Calculated properties

Formula & System & Functional & Remark & Result \\
\hline
C3≡Si• dangling bond near the SiO$_{2}$/4H-SiC(1$\bar{1}$00) interface & 0.2 Å into the 4H-SiC from interface 1, total charge 0, reaction: Si• + H2 → Si-H + H & r2SCAN+rVV10 & one path at one site in one model; the end was held apart, and is no minimum; the same calculation in HSE06 missed its lab check & ΔE$_{rxn}$ 0.89 eV \\
oxygen interstitial at the coincident-site interface joining Al$_{3}$Sc(111) to the N-terminated WC-type TaN(0001) face & one solute atom per 0.87 nm², matched at 1:4 surface cells, rotated by 0°, TaN strained by -1.6% and -1.6% & RPBE & the same calculation in r2SCAN missed its lab check; an idealized interface, with no sites tried inside the TaN; the fracture surfaces are metastable; the conductor would break within itself first & solute-induced change in the work of separation per solute atom in the Rice-Wang model, solute on the Al$_{3}$Sc side after fracture (negative = embrittling) -0.62 eV \\
amorphous In-Ga-Zn-O (In:Ga:Zn = 3:1:2) & O atom (bonded to 3 In and 1 Zn at 2.04 to 2.19 Å), defect-free, quenched sample 7 & r2SCAN with semicore states & such values missed their lab check; a learned potential made the glass & nuclear quadrupole coupling constant C_Q of ¹⁷O -1.58 MHz \\
gaseous SeCl(NiPr2) & - & PBE0-D3(BJ) & - & μ 3.59 D; ε$_{HOMO}$ -6.45 eV; calculated HOMO/LUMO gap, ΔE$_{H}$-L 4.79 eV; zero point energy 516.9 kJ/mol; S°_298 458 J/(mol K); harmonic vibrational frequency of the most intense IR band 3132 cm^-1 \\